Calculated properties

K3Np2O7 (space group P-1), 237Np Mössbauer spectrum by r2SCAN → ⟨δ⟩ relative to NpAl2 -47 mm/s